Calculated properties

| crystal | symmetry | system | theory | remark | result |
|---|---|---|---|---|---|
| N2H4 adsorbed on Mo(321) precovered with 5.4 I per nm² | - | 1.11 nm² cell | rev-vdW-DF2 | this method missed its lab check on clean surfaces | ΔE_ads (negative for stable adsorption) -1.28 eV; ΔE_ads relative to the clean surface (positive = weaker adsorption) 0.59 eV |
| an O vacancy near the interface of SiO2 on the polar faces of Al0.25Ga0.75N | - | 4.7 Å into the amorphous SiO2 from interface 2, the N face, (000-1), of Al0.25Ga0.75N against SiO2, at a site bonded to 2 Si | HISS | one site in one model; a metastable level in HSE06; its rebonding leaves an atom further out short of a bond; the same calculation in HSE06 missed its lab check | thermodynamic charge transition level ε(+2/+1) referenced to the Al0.25Ga0.75N valence band maximum 2.73 eV; thermodynamic charge transition level ε(+1/0) referenced to the Al0.25Ga0.75N valence band maximum 1.04 eV |
| dissociation of adsorbed CH3CH(CH3)OH into adsorbed CH3CH(CH2)OH and H on Ru(0001) with 1.3 preadsorbed ethylbenzene molecules per nm² | - | 1.59 nm² cell, PhEt: ethylbenzene | RPBE//rev-vdW-DF2 | any barrier to entering the layer is left out | E_TS − E(gas-phase reactant) 1.14 eV |
| low-density a-InGaZnO4 (ρ = 5.24 g/cm³) | - | O atom (bonded to 1 In, 2 Ga and 1 Zn; to 2 Ga and 1 Zn without the defect; 3.17 Å from the defect) at an O vacancy holding one H (charge -1; as H on metal; the missing O was bonded to 2 In and 1 Zn; nearest metals In at 1.5 Å, In at 1.8 Å, Zn at 2.1 Å, Ga at 3.3 Å and Zn at 3.5 Å) | r²SCAN | such values missed their lab check; a learned potential made the glass; it may ionize in a larger cell; metals trap two of the electrons, and in HSE06 such forms are almost never as stable as charge +1 | electric quadrupole coupling constant C_Q of the O-17 nucleus 3.75 MHz; asymmetry parameter of the nuclear quadrupole interaction 0.61 |
| Be substituting for Ti in amorphous TiSi | - | mean over sites | r²SCAN | not checked against measurements; a learned potential made the glass; some hops end in hardly any well; sites were chosen for an easy hop of the host's atom | vacancy-mediated migration barrier into an adjacent Ti vacancy 0.28 eV |
| ZrSiO4 | I41/amd | N on O's site next to a vacancy of O, charge -1 | r²SCAN | such values missed their lab check, which had only other elements | Zr 3d E_B(defective) − E_B(pristine) in the initial-state picture for an atom 1.7 Å from the defect centre -0.74 eV; Zr 3d E_B(defective) − E_B(pristine) in the initial-state picture for an atom 1.8 Å from the defect centre -1.15 eV |
| 3-atom W cluster on CH3-covered Si(111) with full coverage of one CH3 on each top-layer Si atom | - | lowest form found, unreacted with the surface | r²SCAN+rVV10 | this method missed its lab check; may include a change of the surface itself; the intact adatom is only metastable; rests on an intact structure that is metastable against reacting with the surface; the flat form isn't level | E_b = [n E_adatom/slab − E_cluster/slab − (n − 1) E_slab]/n 2.70 eV; energy to remove one atom from the cluster as an isolated adatom 4.29 eV |
| sphalerite-type ZnS(110) carrying one H2S per surface Zn atom, one in three dissociated to SH and H | - | reaction S-H* + SiH3(NiPr2) → S-SiH3* + HNiPr2 (first ligand exchange), 1.22 nm² cell | transition-state theory on rev-vdW-DF2//r²SCAN+rVV10 | r2SCAN+rVV10 missed its lab check on barriers; a barrierless path may exist; a lower path may exist; the products lie above the transition state; the reference surface relaxed to a lower form | log10[k(100 °C)/s⁻¹], starting from the adsorbed state 7.0; log10[k(200 °C)/s⁻¹], starting from the adsorbed state 8.0; log10[k(300 °C)/s⁻¹], starting from the adsorbed state 8.7; log10[k(400 °C)/s⁻¹], starting from the adsorbed state 9.2 |
| unpassivated germanium (100) in the p(2×2) tilted-dimer structure | - | surface Ge atom (bonded to 3 Ge, and to N of the adsorbate; 0.6 Å below the adsorbate-free surface's top heavy atom; one of 2 alike) beside intact adsorbed SiH(NMe2)3, coverage 0.78 per nm² | r²SCAN+rVV10 | - | minimum Ge–Ge bond length 2.44 Å; length of the longest germanium–germanium bond 2.56 Å; Ge(surface)-N(adsorbate) bond distance 2.19 Å |
| hydroxylated α-Al2O3(0001) surface with 5.1 terminal and 5.1 bridging OH groups per nm² | - | Br atom (bonded to Al of the surface; accepting an H bond from O) of reacted HBr (split into Br (on Al) and H (on O)), coverage 0.73 per nm² | r²SCAN ΔSCF on r²SCAN+rVV10 geometries | not checked against measurements; other products may be lower | Br 3d5/2 binding energy shift relative to Br bonded to H in gas-phase HBr -2.70 eV; initial-state term of ΔE_B(Br 3d5/2) relative to Br attached to H in HBr gas -0.80 eV; screening contribution to the Br 3d5/2 binding energy shift with respect to Br bound to H in gaseous HBr -1.90 eV |
| alpha-quartz SiO2 | - | Li_i–Zr_Si complex, charge 0, spin 1/2, about C2 symmetry, nucleus: Zr with 4 O at 1.95 to 2.08 Å, part of the defect and with the most spin | HSE | not checked against measurements | quadrupole interaction constant eQV_zz/h for zirconium-91 -56.0 MHz; nuclear quadrupole coupling asymmetry η 0.02 |
| Cu | Fm-3m | solute Sb on the (111) surface, unreconstructed, with the B step (close-packed, with a triangular microfacet), on the vicinal (332) surface with terraces 11.7 Å wide, one Sb per 7.6 Å of step, with Sb in place of a top-layer Cu atom in the terrace's middle | GGA-PBEsol | converged only to about 0.04 eV | work function change relative to the clean surface -0.10 eV |
| amorphous mixed oxide of indium, gallium and zinc in the atomic proportions 2:3:1 | - | O atom (bonded to 2 In and 1 Ga; to 2 In and 2 Ga without the defect; 2.18 Å from the defect) at an O vacancy holding one H (charge -1; as H on metal; the missing O was bonded to 1 In, 1 Ga and 2 Zn; nearest metals Zn at 1.8 Å, Zn at 1.9 Å, Ga at 2.1 Å, In at 2.4 Å and In at 3.4 Å) | r²SCAN | not checked against measurements; a learned potential made the glass; metals trap two of the electrons, and in HSE06 such forms are almost never as stable as charge +1; without the cell's charged background, about 0.2 eV higher per unit of positive charge; with the core hole its sign may differ | initial-state O 1s core-level shift (CLS) from the mean O binding energy in the defect-free film -0.04 eV; initial-state O 1s core-level binding energy shift relative to the same atom in the defect-free structure -0.34 eV |
| interstitial O in amorphous In-Ga-Zn oxide (In:Ga:Zn = 3:2:1) | - | Fermi level at the conduction band minimum, against ½O2 | HSE | a learned potential made the glass; not checked against measurements, and a related check on crystals missed | standard deviation of the formation energy over sites, charge state -2 0.27 eV |
| monoclinic ZrO2 | - | Nb_Zr–La_Zr complex, charge -1, spin 1/2, about C1 symmetry, nucleus: O with 1 Nb at 1.98 Å, 1 Zr at 2.01 Å and 1 La at 2.27 Å, 1.98 Å from the atom with the most spin | HSE | - | ¹⁷O principal hyperfine coupling constant (smallest in magnitude) -1.45 MHz; intermediate-magnitude principal value of the ¹⁷O hyperfine tensor 3.52 MHz; ¹⁷O principal hyperfine coupling constant (largest in magnitude) 4.64 MHz; A_iso^core(¹⁷O) -0.64 MHz |
| cubic BN (F-43m) with O on 3.12% of the N sites (2.7×10²¹ cm⁻³) | - | periodic array of neutral dopants, at the undoped r2SCAN lattice, no spin-orbit coupling | HSE06 on r²SCAN geometries | this method missed its lab check | calculated ΔE_g on doping (host-like band edges) -0.093 eV |
| SiH3SiH2SiH2 on Co/Si-terminated CoSi(100) with 13.7 preadsorbed Si atoms per nm² | - | 1.17 nm² cell | r²SCAN+rVV10//rev-vdW-DF2 | the same calculation in rev-vdW-DF2 missed its lab check on clean surfaces; the slab's lower magnetic state isn't used | energy of formation from SiH4(g) and H2(g) -0.94 eV |
| baddeleyite-type HfO2 | - | N_i–Ti_Hf complex, charge +2, C1 symmetry | RPBE at r²SCAN's lattice | - | interatomic distance d_N–O from the defect N, averaged over 2 adjacent O atoms 1.375 Å |
| cubic BAs | F-43m, cubic | point defect I_As, in the growth that favours it most, with chemical potentials relative to the elements of -1.06 eV for I and 0 eV for As | r²SCAN with HSE06 band edges | not checked against measurements | formation energy (charge +2, Fermi level at VBM) 5.02 eV; formation energy (charge +1, Fermi level at VBM) 5.91 eV; formation energy (charge 0, Fermi level at VBM) 7.43 eV; defect formation energy E^f for a mid-gap Fermi level 6.82 eV |
| bare W(100) | - | one impact of a neutral 15 eV He atom, incident along the normal, on a line that passes 1.16 Å from W at the top and 1.63 Å from W at the top, slab at 0 K | RPBE on r²SCAN geometries | not checked against measurements; one trajectory, not a mean; too near zero to tell its sign | net energy change of the relaxed slab plus any departed species at rest, relative to the pristine slab and the free projectile -0.09 eV |
| NH2/NH-terminated β-Si3N4(0001) with 6.0 NH2 nm⁻² and 6.0 NH nm⁻² | - | N atom (in BClH3N2; bonded to H, B and N) of the adsorbed product of the step N-BCl2* + N2H4 → N-BCl(NHNH2)* + HCl (earlier: BCl3 binds at N-H and loses Cl as HCl), coverage 0.67 per nm² | HSE06 ΔSCF on r²SCAN+rVV10 geometries | not checked against measurements; the product may have lower forms | ΔBE(N 1s) vs. N bonded to 2 H and N in N2H4(g) -2.54 eV |
| a regular Si atom (as a self-trapping site) near the interface of SiO2 on Si(110) | - | 4.4 Å into the amorphous SiO2 from interface 1, at a site bonded to 4 O | r²SCAN | one site in one model; shallow levels aren't counted | defect charge stable across the Si bandgap 0.00 e |
| amorphous ternary oxide containing indium and gallium in a mole ratio of 3 to 1 | - | In atom (bonded to 5 O and 1 H; to 6 O without the defect; 1.94 Å from the defect) at interstitial H (charge -1; as H on metal; nearest metals In at 1.9 Å, In at 1.9 Å, In at 2.4 Å, In at 3.1 Å and In at 3.2 Å) | r²SCAN | such values missed their lab check, which had only other elements; a learned potential made the glass; usually not the lowest form at this charge | ¹¹⁵In quadrupolar coupling constant C_Q 163 MHz; asymmetry parameter of the nuclear quadrupole interaction 0.85 |
| the aqueous conversion of [Cr(C6H4O2)2(H2O)2]⁻ (octahedral, quartet, ligand bound by 4 phenolic O) to [Cr(C6H4O2)(C6H5O2)(OH)(H2O)2]⁻ (octahedral, quartet, ligand bound by 3 phenolic O, protonated at phenolic O) | - | balanced by liquid water; ligand, in any protonation state: catecholate | ωB97M-V/SMD//B3LYP-D4 with no outer waters | not checked against measurements | standard ΔG at 25 °C 31.2 kJ/mol |
| amorphous ternary oxide containing indium and zinc in a mole ratio of 5 to 1 | - | 12 non-hydroxyl O atoms (those within 4 Å of the defect) at interstitial H (charge -1; as a hydroxyl; nearest metals Zn at 2.4 Å, In at 2.6 Å, In at 2.9 Å, In at 3.0 Å and In at 3.0 Å) | r²SCAN | not checked against measurements; a learned potential made the glass; the structure isn't a minimum in HSE06; it may ionize in a larger cell; metals trap two of the electrons, and in HSE06 such forms are almost never as stable as charge +1; includes a lasting rearrangement of the glass; without the cell's charged background, about 0.2 eV higher per unit of positive charge | site-averaged initial-state O 1s CLBE shift relative to the same sites without the defect -0.11 eV |
| gaseous La(iPrCp) | - | name: (isopropylcyclopentadienyl)lanthanum | binary-encounter-Bethe (BEB) theory on G0W0 levels//ωB97X-D3(BJ) | not checked against measurements; a ground state's spin is unsure; spin-contaminated | electron-impact ionization rate constant (Maxwellian EEDF, T_e = 2 eV) 9.1e-15 m³/s; electron-impact ionization rate constant (Maxwellian EEDF, T_e = 3 eV) 3e-14 m³/s; electron-impact ionization rate constant (Maxwellian EEDF, T_e = 5 eV) 9.4e-14 m³/s; electron-impact ionization rate constant (Maxwellian EEDF, T_e = 10 eV) 3e-13 m³/s |
| acid attack by aqueous H3O⁺ on the silicon nitride model cluster SiF3-NHSiH3 with hydrolysis of its Si–N bond | - | 2 further explicit waters, etchant at 1 mol/L, associative path | r²SCAN-D4/SMD//B3LYP-D4 | this method missed its lab check | Gibbs free energy of the reactant complex relative to the separated reactants at 25 °C 32.6 kJ/mol; relative Gibbs energy of TS1 (Si-O formation, 25 °C, separated reactants taken as zero) 52.3 kJ/mol; ΔG for forming the first intermediate, an adduct, from the separate reactants at 25 °C 46.7 kJ/mol; free energy of the hydrogen-transfer transition state TS2 with respect to the isolated reactants at 25 °C 41.1 kJ/mol; G(INT2, adduct) − G(separated reactants) at 25 °C 0.8 kJ/mol; G_rel of the 3rd TS (Si-O bond-forming step, T = 25 °C, zero at separated reactants) 21.9 kJ/mol |
| lanthanum-doped Hf0.5Zr0.5O2, antipolar orthorhombic phase (Pbca), 12.5% of cation sites doped, 3.12% of oxygen sites vacant as compensation | - | clamped to the polar phase's (001) plane at 0% biaxial strain, in its own lowest orientation, one quasi-random Hf14Zr14La4O62 cell | r²SCAN | not checked against measurements | energy difference from the polar Pca2_1 film, E − E_film(Pca2_1) 4.5 meV per formula unit |
| rutile SnO2 | - | point defect Ca_Sn, charge 0, spin 1, about C2v symmetry, nucleus: Sn with 6 O at 1.99 to 2.08 Å, 4.78 Å from the atom with the most spin, mean of 2 alike | PBEsol on HSE06 geometries | - | site spin magnetisation (Voronoi-cell integration) -0.001 electrons |
| gas-phase reaction MoH2Cp2 + Si(NH2)(OSiH3)3 → MoH(NH2)Cp2 + SiH(OSiH3)3 | - | second reactant: a molecular model of an amino group on oxide; surface modeled: silicon oxynitride | PW6B95-D3(BJ)//ωB97X-D3(BJ) | not checked against measurements | ΔH_rxn at 298 K 132.9 kJ/mol |
| Mo3Si | Pm-3n, cubic | point defect Ti_Si | r²SCAN | - | Bader charge on Ti 1.22 e; magnetic moment on the Ti atom 0 μ_B; Ω_rel 5.2 Å^3; d_min(Ti-Mo) 2.77 Å |
| periclase (MgO) | - | point defect C_O, net spin 1 μB at charge +5 and 0 μB at charge +4 | r²SCAN | it has rearranged away from the named sites; one charge is never the lowest (negative U); an unsure charge correction; one charge would lose its carrier to a band; from an extrapolated curve; such values missed their lab check | Franck–Condon relaxation energy in charge state +5 after a vertical transition from charge state +4 1.56 eV; Huang–Rhys S of the final charge state +5 after a vertical transition at the geometry of charge state +4 20 |